Formula	Symmetry	System	Method	Remark	Result
Hf4TiC5	I4/m	-	DFT (r2SCAN)	-	volume 12.1 Å³ per atom
Y2ZnAl3	R-3m	-	DFT (r2SCAN)	-	energy of formation -0.54 eV per atom
CePtZn	Pnma	(100) surface	DFT (r2SCAN)	-	work function 2.49 eV
Pd5AlSe2	I4/mmm	-	DFT (r2SCAN)	-	resistivity at 300 K 68.7 μΩ cm
CoScTe	F-43m	-	r²SCAN+rVV10	-	energy of formation -0.79 eV per atom
Sc2Ni2Ge3	Cmcm	-	DFT (r2SCAN)	-	volume 15.7 Å³ per atom
SrLaSi4	I-4m2	-	DFT (r2SCAN)	-	phonon-limited resistivity at 300 K along the best direction in r2SCAN 21.94 μΩ cm; ratio of the highest to the lowest resistivity by direction in r2SCAN 2.89; phonon-limited resistivity at 77 K by Ziman's formula in r2SCAN 3.61 μΩ cm; rise of the phonon-limited resistivity with temperature at 300 K in r2SCAN 0.381 % per K; Drude lifetime of the electrons at 300 K in r2SCAN 10.5 fs; plasma energy in r2SCAN 4.07 eV
SmCo2Ge2	I4/mmm	-	DFT-PBEsol	-	phonon-limited resistivity at 300 K along the best direction 11.22 μΩ cm; ratio of the highest to the lowest resistivity by direction 2.20; phonon-limited resistivity at 77 K by Ziman's formula 2.75 μΩ cm; rise of the phonon-limited resistivity with temperature at 300 K 0.364 % per K; Drude lifetime of the electrons at 300 K 18.6 fs; plasma energy in PBEsol 3.87 eV
Mg2Ga2TeS4	P-3m1	-	Boltzmann equation in r²SCAN+rVV10	without scattering by electrons; metallic, and in good metals electrons carry most of the heat; the lattice part leaves out scattering by electrons, so may be too high	ratio of the best direction's lattice thermal conductivity to the worst's at 300 K by the Boltzmann equation in r2SCAN 7.38; lattice thermal conductivity in its worst direction at 300 K by the Boltzmann equation in r2SCAN 1.10 W/(m K); mean lattice thermal conductivity in r2SCAN (with dispersion forces for layers and chains) at 300 K 5.76 W/(m K)
YCu2	Imma	-	DFT (r2SCAN)	-	London penetration depth without defects in r2SCAN, with any correction for spin-orbit coupling 56 nm; coherence length without defects in r2SCAN, with any correction for spin-orbit coupling 559 nm; product of λ and the phonons' mean square energy in r2SCAN, with any correction for spin-orbit coupling 88 meV²; logarithmic mean energy of the phonons that couple 10.4 meV
RuAl2	I4/mmm	-	DFT (r2SCAN)	-	energy of formation -0.75 eV per atom
Ca6N3I2Br	P-3m1	temperature: 300, grain: 20, mass of: Ca, mass: 87.6	Boltzmann equation in r²SCAN, with Ca's mass set to 87.6	-	mean lattice thermal conductivity at 300 K by the Boltzmann equation in r2SCAN, with one element's mass changed 3.61 W/(m K); lattice thermal conductivity in its best direction at 300 K by the Boltzmann equation in r2SCAN, with one element's mass changed 4.46 W/(m K); lattice thermal conductivity in its worst direction at 300 K by the Boltzmann equation in r2SCAN, with one element's mass changed 1.92 W/(m K); ratio of the best direction's lattice thermal conductivity to the worst's at 300 K by the Boltzmann equation in r2SCAN, with one element's mass changed 2.32; mean lattice thermal conductivity with one isotope of each element at 300 K by the Boltzmann equation in r2SCAN, with one element's mass changed 3.65 W/(m K); mean width of the phonons, as a share of their frequency, at 300 K by the Boltzmann equation in r2SCAN, with one element's mass changed 2.90 %
La2Bi4O9	C2	-	r²SCANh	-	static permittivity 37.0
GdTiTaO6	P312	-	r²SCAN, from the elastic constants	-	longitudinal sound speed of a polycrystal 6.13 km/s; shear sound speed of a polycrystal 3.24 km/s; Debye temperature from the elastic constants 457 K
Tm2CdGe2	P4/mbm	-	DFT (r2SCAN)	4f moments left out	net moment 0.00 μB per atom
SrCaFeTaO6	P21	-	DFT (r2SCAN)	-	density 6.31 g/cm³; energy above competing phases 13 meV/atom; cohesive energy 6.28 eV/atom